Calculated properties

An O atom (bonded to 2 In and 3 Zn; to 2 In and 2 Zn without the defect; 3.98 Å from the defect) at an O vacancy holding two H (charge +2; as one H on metal and a hydroxyl; the missing O was bonded to 1 In and 3 Zn; nearest metals Zn at 1.8 Å, In at 2.0 Å, Zn at 2.4 Å, Zn at 2.4 Å and In at 3.6 Å) in amorphous 5:1:6 indium-gallium-zinc oxide was studied in DFT (r2SCAN) (remark: such values missed their lab check; a learned potential made the glass; includes a lasting rearrangement of the glass), where its ¹⁷O NMR quadrupolar coupling parameter C_Q equals -2.88 MHz and its asymmetry parameter η of the electric field gradient tensor equals 0.88. An O atom (bonded to 1 In and 2 Ga; 3.51 Å from the defect) at interstitial H (charge -1; as a hydroxyl; nearest metals Ga at 2.6 Å, Zn at 2.6 Å, Zn at 2.8 Å, In at 2.9 Å and In at 3.1 Å) in amorphous-phase InGaZnO<sub>4</sub> was studied in DFT (r2SCAN) (remark: such values missed their lab check; a learned potential made the glass; metals trap two of the electrons, and in HSE06 such forms are almost never as stable as charge +1), where its ¹⁷O NMR quadrupolar coupling parameter C_Q equals 4.61 MHz and its asymmetry parameter η of the electric field gradient tensor equals 0.55. Within HSE06 on r²SCAN geometries, an O atom (bonded to 2 In and 1 Ga; to 3 In and 1 Ga without the defect; 3.34 Å from the defect) at an O vacancy holding one H (charge -1; as H on metal; the missing O was bonded to 2 In and 1 Ga; nearest metals Ga at 1.9 Å, In at 2.2 Å, In at 2.5 Å, In at 3.5 Å and In at 3.7 Å) in amorphous In-Ga-Zn oxide (In:Ga:Zn = 3:1:1) (remark: such values missed their lab check; a learned potential made the glass; it may ionize in a larger cell; metals trap two of the electrons, and in HSE06 such forms are almost never as stable as charge +1) is found to have a ¹⁷O NMR quadrupolar coupling parameter C_Q of 4.60 MHz. Within r²SCAN with semicore states, an O atom (bonded to 3 Ga at 1.85 to 1.97 Å) in amorphous-phase Ga<sub>2</sub>O<sub>3</sub> (defect-free, quenched sample 3) (remark: such values missed their lab check; a learned potential made the glass) is found to have a ¹⁷O NMR quadrupolar coupling parameter C_Q of 5.98 MHz. An O atom (neighbours Zn at 2.01 Å (which has 4 O), Zn at 2.03 Å (4 O), In at 2.14 Å (5 O), In at 2.31 Å (4 O); 2.43 Å from the defect) at an O vacancy (charge 0; the missing O was bonded to 3 In and 1 Ga; nearest metals Ga at 1.6 Å, In at 1.9 Å, In at 2.4 Å, In at 2.4 Å and Ga at 3.5 Å) in amorphous 2:1:2 indium-gallium-zinc oxide was studied in LAK on r²SCAN geometries (remark: such values missed their lab check; a learned potential made the glass), where its ¹⁷O NMR quadrupolar coupling parameter C_Q equals -3.16 MHz and its asymmetry parameter η of the electric field gradient tensor equals 0.22. Within LAK on r²SCAN geometries, an O atom (bonded to 2 In and 1 Ga; 3.44 Å from the defect) at interstitial H (charge -1; as a hydroxyl; nearest metals In at 2.4 Å, In at 2.5 Å, In at 2.6 Å, Ga at 2.8 Å and In at 3.1 Å) in amorphous In-Ga-O with In:Ga = 2:1 (remark: such values missed their lab check; a learned potential made the glass; the structure isn't a minimum in HSE06; it may ionize in a larger cell; metals trap two of the electrons, and in HSE06 such forms are almost never as stable as charge +1) is found to have a ¹⁷O NMR quadrupolar coupling parameter C_Q of 2.86 MHz. Within LAK on r²SCAN geometries, an O atom (bonded to 4 In; 3.23 Å from the defect) at an O vacancy (charge 0; the missing O was bonded to 3 In; nearest metals In at 1.9 Å, In at 2.0 Å, In at 2.3 Å, In at 3.5 Å and In at 3.8 Å) in amorphous 10:1:1 indium-gallium-zinc oxide (remark: such values missed their lab check; a learned potential made the glass; it may ionize in a larger cell) is found to have a ¹⁷O NMR quadrupolar coupling parameter C_Q of 1.65 MHz. Within HSE06 on r²SCAN geometries, an O atom (bonded to 2 In and 2 Zn at 1.93 to 2.24 Å) in amorphous 5:1:3 indium-gallium-zinc oxide (defect-free, quenched sample 3) (remark: such values missed their lab check; a learned potential made the glass) is found to have a ¹⁷O NMR quadrupolar coupling parameter C_Q of -2.98 MHz. An O atom (of a hydroxyl; neighbours In at 2.15 Å (which has 6 O), In at 2.27 Å (5 O); H at 0.967 Å; 0.97 Å from the defect) at interstitial H (charge -1; as a hydroxyl; nearest metals In at 2.5 Å, In at 2.7 Å, In at 2.7 Å, In at 2.7 Å and In at 2.8 Å) in amorphous In-Ga oxide (In:Ga = 3:1) was studied in LAK on r²SCAN geometries (remark: such values missed their lab check; a learned potential made the glass; it may ionize in a larger cell; metals trap two of the electrons, and in HSE06 such forms are almost never as stable as charge +1; the sign means little, as η is near 1), where its ¹⁷O NMR quadrupolar coupling parameter C_Q equals -6.16 MHz and its asymmetry parameter η of the electric field gradient tensor equals 0.80. Within LAK on r²SCAN geometries, an O atom (bonded to 3 In and 1 Ga at 1.82 to 2.35 Å) in amorphous In-Ga-Zn oxide (In:Ga:Zn = 4:2:3) (defect-free, quenched sample 1) (remark: such values missed their lab check; a learned potential made the glass) is found to have a ¹⁷O NMR quadrupolar coupling parameter C_Q of -2.57 MHz. An O atom (neighbours Ga at 1.85 Å (which has 3 O), Zn at 1.95 Å (4 O), In at 2.06 Å (6 O); 3.23 Å from the defect) at an O vacancy (charge 0; the missing O was bonded to 3 Ga; nearest metals Ga at 1.4 Å, Ga at 1.6 Å, Ga at 2.1 Å, Ga at 2.8 Å and Ga at 3.4 Å) in amorphous In-Ga-Zn oxide (In:Ga:Zn = 1:4:1) was studied in HSE06 on r²SCAN geometries (remark: such values missed their lab check; a learned potential made the glass), where its ¹⁷O NMR quadrupolar coupling parameter C_Q equals 5.39 MHz and its asymmetry parameter η of the electric field gradient tensor equals 0.63. Within DFT (r2SCAN), an O atom (bonded to 1 In and 2 Ga at 1.86 to 2.07 Å) in amorphous In-Ga-O with In:Ga = 1:1 (defect-free, quenched sample 1) (remark: such values missed their lab check; a learned potential made the glass) is found to have a ¹⁷O NMR quadrupolar coupling parameter C_Q of 5.69 MHz and an asymmetry parameter η of the electric field gradient tensor of 0.53. Within LAK on r²SCAN geometries, an O atom (bonded to 4 Zn; 3.27 Å from the defect) at an O vacancy (charge 0; the missing O was bonded to 4 Zn; nearest metals Zn at 1.4 Å, Zn at 1.9 Å, Zn at 1.9 Å, Ga at 3.3 Å and Zn at 3.5 Å) in amorphous Ga-Zn-O with Ga:Zn = 1:5 (remark: such values missed their lab check; a learned potential made the glass) is found to have a ¹⁷O NMR quadrupolar coupling parameter C_Q of 2.24 MHz. An O atom (bonded to 4 In; 2.62 Å from the defect) at interstitial H (charge -1; as H on metal; nearest metals In at 1.9 Å, In at 2.0 Å, In at 2.8 Å, In at 2.8 Å and In at 3.1 Å) in amorphous-phase In<sub>2</sub>O<sub>3</sub> was studied in LAK on r²SCAN geometries (remark: such values missed their lab check; a learned potential made the glass; usually not the lowest form at this charge; includes a lasting rearrangement of the glass), where its ¹⁷O NMR quadrupolar coupling parameter C_Q equals -2.16 MHz. An O atom (bonded to 2 In and 1 Zn at 1.99 to 2.09 Å) in amorphous 1:3:2 indium-gallium-zinc oxide (defect-free, quenched sample 2) was studied in r²SCAN with semicore states (remark: such values missed their lab check; a learned potential made the glass), where its ¹⁷O NMR quadrupolar coupling parameter C_Q equals 6.06 MHz. Within LAK on r²SCAN geometries, an O atom (bonded to 1 In and 2 Zn at 1.91 to 2.07 Å) in amorphous In-Zn oxide (In:Zn = 1:2) (defect-free, quenched sample 1) (remark: such values missed their lab check; a learned potential made the glass) is found to have a ¹⁷O NMR quadrupolar coupling parameter C_Q of 3.52 MHz. An O atom (bonded to 3 In and 1 Ga; 3.87 Å from the defect) at an O vacancy holding one H (charge +1; as H on metal; the missing O was bonded to 1 In and 3 Ga; nearest metals Ga at 2.1 Å, Ga at 2.1 Å, In at 2.2 Å, Ga at 2.4 Å and Ga at 3.2 Å) in amorphous In-Ga-O with In:Ga = 1:2 was studied in DFT (r2SCAN) (remark: such values missed their lab check; a learned potential made the glass), where its ¹⁷O NMR quadrupolar coupling parameter C_Q equals 1.90 MHz and its asymmetry parameter η of the electric field gradient tensor equals 0.16. Within HSE06 on r²SCAN geometries, an O atom (bonded to 1 In and 2 Zn; 2.54 Å from the defect) at interstitial H (charge -1; as H on metal; nearest metals Zn at 1.8 Å, Zn at 1.9 Å, In at 2.1 Å, Zn at 2.9 Å and Zn at 3.0 Å) in amorphous In-Zn oxide (In:Zn = 1:3) (remark: such values missed their lab check; a learned potential made the glass; usually not the lowest form at this charge) is found to have a ¹⁷O NMR quadrupolar coupling parameter C_Q of 5.40 MHz. Within DFT (r2SCAN), an O atom (bonded to 3 In and 1 Zn; 2.67 Å from the defect) at an O vacancy (charge +2; the missing O was bonded to 1 In and 2 Zn; nearest metals Zn at 2.2 Å, Zn at 2.3 Å, In at 2.4 Å, Zn at 3.1 Å and In at 3.1 Å) in amorphous In-Ga-Zn oxide (In:Ga:Zn = 2:1:3) (remark: such values missed their lab check; a learned potential made the glass) is found to have a ¹⁷O NMR quadrupolar coupling parameter C_Q of 4.56 MHz and an asymmetry parameter η of the electric field gradient tensor of 0.65. Within LAK on r²SCAN geometries, an O atom (bonded to 1 In, 1 Ga and 2 Zn; 2.97 Å from the defect) at an O vacancy holding one H (charge +1; as H on metal; the missing O was bonded to 2 In and 2 Zn; nearest metals Zn at 1.8 Å, In at 2.1 Å, In at 2.3 Å, Zn at 2.5 Å and In at 3.1 Å) in amorphous 1:1:2 indium-gallium-zinc oxide (remark: such values missed their lab check; a learned potential made the glass) is found to have a ¹⁷O NMR quadrupolar coupling parameter C_Q of -2.96 MHz. Within HSE06 on r²SCAN geometries, an O atom (bonded to 2 In and 2 Zn; 2.78 Å from the defect) at an O vacancy (charge +2; the missing O was bonded to 3 In; nearest metals In at 2.2 Å, In at 2.5 Å, Ga at 2.7 Å, Zn at 2.7 Å and Zn at 2.8 Å) in amorphous In-Ga-Zn oxide (In:Ga:Zn = 2:1:1) (remark: such values missed their lab check; a learned potential made the glass; includes a lasting rearrangement of the glass) is found to have a ¹⁷O NMR quadrupolar coupling parameter C_Q of -3.06 MHz. Within DFT (r2SCAN), an O atom (bonded to 2 Ga at 1.77 to 1.78 Å) in amorphous Ga-Zn-O with Ga:Zn = 5:1 (defect-free, quenched sample 1) (remark: such values missed their lab check; a learned potential made the glass) is found to have a ¹⁷O NMR quadrupolar coupling parameter C_Q of -4.88 MHz and an asymmetry parameter η of the electric field gradient tensor of 0.86. An O atom (bonded to 1 Ga and 3 Zn; 3.05 Å from the defect) at interstitial H (charge -1; as H on metal; nearest metals Ga at 1.6 Å, In at 2.4 Å, Zn at 2.9 Å, Ga at 2.9 Å and Ga at 3.0 Å) in amorphous 1:3:6 indium-gallium-zinc oxide was studied in HSE06 on r²SCAN geometries (remark: such values missed their lab check; a learned potential made the glass; usually not the lowest form at this charge), where its ¹⁷O NMR quadrupolar coupling parameter C_Q equals -2.33 MHz. Within r²SCAN with semicore states, an O atom (bonded to 2 In and 1 Ga at 1.82 to 2.29 Å) in amorphous In-Ga-Zn oxide (In:Ga:Zn = 2:2:1) (defect-free, quenched sample 7) (remark: such values missed their lab check; a learned potential made the glass) is found to have a ¹⁷O NMR quadrupolar coupling parameter C_Q of -3.92 MHz.